Simulation summary

- AlN (P63mc), ordered alloy with Be on 1 of 8 Al sites, wurtzite structure, neutral Al7BeN8 cell of symmetry P3m1, in tension along [0001], other stresses relaxed: DFT (r2SCAN) transverse strain (perpendicular to the load and to [2-1-10], at 11.2% tensile strain) -1.9 %
- RuAl (Pm-3m), in compression along [111], other stresses relaxed: DFT (r2SCAN) transverse strain (along [1-10], at 0.8% compressive strain) 0.2 %, transverse strain (along [1-10], at 2% compressive strain) 0.5 %, transverse strain (along [1-10], at 4% compressive strain) 1.0 %, transverse strain (along [1-10], at 6% compressive strain) 1.5 %, transverse strain (along [1-10], at 8% compressive strain) 2.0 %, transverse strain (along [1-10], at 10% compressive strain) 2.5 %
- cubic Ru (#225), in tension along [100], other stresses relaxed: DFT (r2SCAN) (remark: past the first instability in r2SCAN) transverse strain (along [010], at 22.5% tensile strain) -4.9 %, transverse strain (along [010], at 25% tensile strain) -5.4 %, transverse strain (along [010], at 27.5% tensile strain) -5.8 %, transverse strain (along [010], at 30% tensile strain) -6.3 %
- trigonal SiO2 (#152), α-quartz structure, in compression along [10-10], other stresses relaxed: DFT (r2SCAN) transverse strain (perpendicular to the load and to [-12-10], at 0.8% compressive strain) 0.1 %, transverse strain (perpendicular to the load and to [-12-10], at 2% compressive strain) 0.2 %, transverse strain (perpendicular to the load and to [-12-10], at 4% compressive strain) 0.3 %, transverse strain (perpendicular to the load and to [-12-10], at 6% compressive strain) 0.5 %, transverse strain (perpendicular to the load and to [-12-10], at 8% compressive strain) 0.6 %, transverse strain (perpendicular to the load and to [-12-10], at 10% compressive strain) 0.8 %
- cubic Al (#225), in compression along [111], other stresses relaxed: DFT (r2SCAN) (remark: past the first instability in r2SCAN) transverse strain (perpendicular to the load and to [1-10], at 14% compressive strain) 7.6 %, transverse strain (perpendicular to the load and to [1-10], at 15% compressive strain) 8.8 %, transverse strain (perpendicular to the load and to [1-10], at 16% compressive strain) 10.2 %
- cubic Cu (#225), in tension along [111], other stresses relaxed: DFT (r2SCAN) (remark: past the first instability in r2SCAN) transverse strain (along [1-10], at 12.5% tensile strain) -2.1 %, transverse strain (along [1-10], at 15% tensile strain) -2.4 %, transverse strain (along [1-10], at 17.5% tensile strain) -2.6 %, transverse strain (along [1-10], at 18.1% tensile strain) -2.7 %, transverse strain (along [1-10], at 18.8% tensile strain) -2.7 %, transverse strain (along [1-10], at 20% tensile strain) -2.8 %
- InP (F-43m), in compression along [111], other stresses relaxed: DFT (r2SCAN) transverse strain (perpendicular to the load and to [1-10], at 12% compressive strain) 3.2 %, transverse strain (perpendicular to the load and to [1-10], at 14% compressive strain) 3.8 %, transverse strain (perpendicular to the load and to [1-10], at 16% compressive strain) 4.4 %, transverse strain (perpendicular to the load and to [1-10], at 18% compressive strain) 5.1 %, transverse strain (perpendicular to the load and to [1-10], at 20% compressive strain) 5.8 %, transverse strain (perpendicular to the load and to [1-10], at 22% compressive strain) 6.5 %